hybrid DFT (HSE06) gives substitutional Na on the Hf site (NaHf) in 1T-hafnium disulphide [P3̄m1, trigonal] a nearest-neighbour Na–S distance, charge state +1 of 2.69 angstrom, a distance of the Na atom from the lattice site, charge +1 of 2.43 angstrom, a nearest-neighbour Na–S distance, charge state -3 of 2.70 angstrom and a distance of the Na atom from the lattice site, charge -3 of 0.00 angstrom.